Simulation summary

vacuum-separated Hf0.5Zr0.5O2 (011) slab containing 4 cation planes and constructed from the non-centrosymmetric orthorhombic structure (space group Pca2_1), polar axis c, Hf and Zr in alternate planes, with 1 × (OH⁻ added on the positive face and H⁺ added on the negative face) per 37 Å² cell by one-shot HSE06 on r²SCAN+rVV10 orbitals and geometries (remark: not checked against measurements) -> specific surface energy (mean of both faces, relative to the crystal and free H2O at 0 K) 1.0 J m⁻², ΔE vs. bulk m-phase (P21/c) and free H2O at 0 K 640.6 meV per cation, polymorph energy of the bulk from which the slab was cut, measured from the monoclinic (P21/c) bulk 66.1 meV per cation, E_ads per charge pair put on the faces of the bare film by taking up H2O (negative if favourable) -3.103 eV
Mg and Ge co-doped wurtzite GaN (25% and 25% of cation sites, respectively), stress-free, one quasi-random Ga24Mg12Ge12N48 cell, single domain by LDA (remark: not checked against measurements) -> elastic stiffness constant C11 312 GPa, elastic stiffness constant C12 123 GPa, elastic stiffness constant C13 96 GPa, elastic stiffness constant C33 331 GPa, elastic stiffness constant C44 85 GPa
hydroxylated rutile SnO2(110), with 4.7 terminal OH and 4.7 bridging OH per nm², surface O atom (bonded to 3 Sn; 1.8 Å below the surface's top heavy atom; one of 6 alike) by r²SCAN ΔSCF on r²SCAN+rVV10 geometries (remark: its lab check passed, but had no case like this) -> oxygen 1s ionisation energy referred to the vacuum level and calibrated against one measured line 536.32 eV, XPS chemical shift of O 1s from the substrate component 0.32 eV, O 1s initial-state shift vs. the substrate line 0.20 eV, final-state relaxation term in BE(O 1s) − BE(substrate O 1s) 0.12 eV
amorphous In-Ga mixed oxide with a molar In-to-Ga ratio of 1:5, hydroxyl's O at interstitial H (charge -1; with two electrons trapped on metals) by HSE06 on r²SCAN geometries (remark: such values missed their lab check; a learned potential made the glass; some sites include a lasting rearrangement of the glass; most sites are probably less stable than at charge +1) -> mean magnitude of the ¹⁷O quadrupolar coupling constant C_Q over 8 sites 5.82 MHz, unsigned ¹⁷O QCC (C_Q), min. over 8 sites 3.92 MHz, maximum absolute nuclear quadrupole coupling constant C_Q of oxygen-17 among 8 sites 6.83 MHz, ¹⁷O NQCC (C_Q) magnitude scatter (1σ, N = 8 sites) 0.98 MHz
cubic AlCo (Pm-3m), random substitution of aluminum by cobalt, 11.8 per 100 lattice sites, or 24% of the Al sites, begun with parallel moments, atoms at rest, averaged over directions, two spin channels in parallel by PBEsol + Kubo-Greenwood (remark: not checked against measurements; spin mixing could raise it severalfold; functionals differ widely on it) -> ρ_res 80.6 μΩ·cm, residual resistivity per unit defect concentration 6.8 μΩ cm per % of sites
In-Ga-Zn oxide (amorphous, 3:1:1 metal atomic ratio), O atom (bonded to 2 In, 1 Ga and 1 Zn at 1.84 to 2.32 Å), defect-free, quenched sample 3 by r²SCAN with semicore states (remark: such values missed their lab check; a learned potential made the glass) -> ¹⁷O NMR quadrupolar coupling parameter C_Q -2.76 MHz
the product complex of the gas-phase silylation MoO2F2 + SiH2Cl2 → MoO2(SiHCl2)F + HF, singlet by ωB97M-V//ωB97X-D3(BJ) (remark: not checked against measurements) -> relative enthalpy ΔH at 298 K (isolated reactants taken as zero) 82.4 kJ/mol
In-Ga-Zn oxide (amorphous, 3:1:2 metal atomic ratio), O atom (bonded to 2 In and 2 Zn; 3.82 Å from the defect) at interstitial H (charge +1; as a hydroxyl; nearest metals Zn at 2.3 Å, Zn at 2.4 Å, In at 2.6 Å, In at 2.6 Å and In at 2.8 Å) by HSE06 on r²SCAN geometries (remark: such values missed their lab check; a learned potential made the glass) -> ¹⁷O NMR quadrupolar coupling parameter C_Q -1.22 MHz
near-interface O vacancy with F incorporated in an amorphous Al2O3/bixbyite In2O3(001) stack, 4.7 Å into the bixbyite In2O3 from interface 1 by HISS (remark: one site in one model; not checked against measurements) -> passivation energy (negative if exothermic) referenced to molecular F2, for EF at mid-gap in bixbyite In2O3 -3.90 eV, passivation reaction energy (negative if exothermic) from HF, releasing 1/2 H2 (Fermi level at mid-gap of bixbyite In2O3) -0.86 eV
gaseous CuH(dmap), name: (1-dimethylamino-2-propoxo)hydridocopper by B2GP-PLYP-D3(BJ)//ωB97X-D3(BJ) (remark: not checked against measurements) -> ionisation energy (vertical) 8.59 eV, first adiabatic ionization energy (cation relaxes to a rearranged structure) 4.61 eV, adiabatic electron affinity 2.32 eV
O_i in a-In2O3, at a site where it rests at charge 0 as a peroxide ion, with O bonded to In at 2.12 Å, In at 2.20 Å, and O bonded to In at 2.17 Å, In at 2.21 Å, Fermi level at the conduction band minimum, against ½O2 by DD-PBE0 (remark: a learned potential made the glass; not checked against measurements, and a related check on crystals missed; one site in one model) -> defect formation energy E^f[X^q] for q = 0 0.97 eV, defect formation energy E^f[X^q] for q = -2 -0.06 eV
technetium–lutetium neutral-atom pair in isolation, lowest electronic state found by scalar-relativistic r²SCAN -> E_HOMO at R = 0.35 Å -4.37 eV, E_HOMO at R = 0.4 Å -2.27 eV, E_HOMO at R = 0.45 Å -3.28 eV, E_HOMO at R = 0.5 Å -4.05 eV, E_HOMO at R = 0.6 Å -4.36 eV, E_HOMO at R = 0.7 Å -4.85 eV